First-principles data

MoZr₂C₂N in P-3m1 was studied in MS2, where its formation energy equals -0.92 eV/atom.
Within HSE06, AgPdPtSi in P4mm (remark: doubtful: it includes the strain energy of another functional's geometry) is found to have a formation energy of -0.51 eV/atom.
ordered LiNi₂As₀.₅P₁.₅ in Amm2 was studied in r²SCAN, where its formation energy equals -0.58 eV/atom.
SnTi₂Mg in P4/mmm was studied in OFR2, where its formation energy equals -0.19 eV/atom.